Calculated properties

Sb substituting for Sn (site 3 of 4) in Sn2GeSi (space group P3m1, no. 156) (site fraction 1/16) was studied in GGA-PBEsol, where its mean density of states in a window of roughly ±0.4 eV centred on EF equals 0.172 states/eV per atom.
the (110) MgTe surface (space group Fm-3m, no. 225) (12.5 Å thick film) was studied in PBEsol+D3(BJ) (remark: doubtful: it includes the strain energy of another functional's geometry), where its specific surface energy equals 0.86 J/m2.
Within GGA-PBE, Ge substituting for B in calcite-type ScBO3 (site fraction 1/8) is found to have a length of lattice vector a of 4.855 Å, a c of 15.48 Å, a doped-site bond distance d_avg, averaged over the 3 nearest neighbours of 1.814 Å and a ΔV/V (per-atom volumes) of 2.298 %.
Within vdW-DF-cx, the (11-20) surface of Li2BiNbO6 (space group R-3) (7.7 Å film) (remark: doubtful: it includes the strain energy of another functional's geometry) is found to have a specific surface energy of 1.24 J/m2.
GeSi2N4 (space group P2_1/m, no. 11) was studied in GGA-PBEsol, where its average bond length from Ge to its 4 closest atoms equals 1.830 Å.
Si substituting for P (site 1 of 2) in Al5P2As2Sb (space group Imm2) (1 in 6) was studied in HSE, where its calculated maximum gap around the Fermi energy equals 1.163 eV and its largest local magnetic moment (spin contribution) equals 0.142 Bohr magnetons.
Cl substituting for S in Janus PtSSe (space group P3m1) (11.1% Cl) was studied in PBE+D3(BJ), where its mean density of states in a window of roughly ±0.4 eV centred on EF equals 0.255 states/eV per atom.
the (11-20) B2AsSb surface (space group R3m, no. 160) (8.9 Å thick film) was studied in r²SCAN, where its CBM depth below vacuum equals 4.57 eV.
The (110) surface of Ga2Al2PN3 (space group Fmm2) (9.5 Å film) was studied in GGA-PBE, where its average nearest-neighbor distance equals 1.935 Å, its distance between the top and bottom atomic planes of the slab equals 8.705 Å and its shortest interatomic contact equals 1.804 Å.
The (100) surface of MgTaNbO6 (space group P-421m) (7.1 Å film) was studied in GGA-PBEsol, where its average nearest-neighbor distance equals 1.909 Å, its distance between the top and bottom atomic planes of the slab equals 6.807 Å and its shortest interatomic contact equals 1.796 Å.
When BaLiF3 (Pm-3m) is measured, a = 3.996 Å (inverse cubic perovskite, X-ray powder diffraction) and the density is 5.24 g/cm³ (single crystal). inverse perovskite BaLiF3 was studied in GGA-PBE, where its length of lattice vector a equals 4.030 Å, its D_calc equals 5.106 g/cm3, its average nearest-neighbor distance equals 2.182 Å and its average bond length from Li to its 6 closest atoms equals 2.015 Å.
the (001) pyrite-type RuSe2 surface (8.9 Å thick film) was studied in PET-MAD-S 1.6 (machine-learned potential), where its specific surface energy equals 1.07 J/m2.
the (010) Ti6C5N surface (space group C2/m, no. 12) (9.0 Å thick film) was studied in LDA, where its work function Φ equals 4.33 eV.
Within WC, the neutral C vacancy (site 2 of 3) in Zr2Hf2C3 (space group R3m, no. 160) (supercell size: 28 atoms) is found to have a mean density of states in a window of roughly ±0.4 eV centred on EF of 0.442 states/eV per atom.
A sheet of As2Se3 was studied in HSE06@PBE, where its CBM depth below vacuum equals 3.48 eV.
Experimentally, undoped GaF3 (R-3c) has a band gap of 9.8 eV. Within HSE06@PBE, the neutral Ga vacancy in rhombohedral GaF3 (supercell size: 32 atoms) is found to have a calculated maximum gap around the Fermi energy of 3.374 eV, a calculated highest occupied to lowest unoccupied eigenvalue gap of 2.359 eV, a total magnetic moment per cell of 3 Bohr magnetons and a largest local magnetic moment (spin contribution) of 0.371 Bohr magnetons.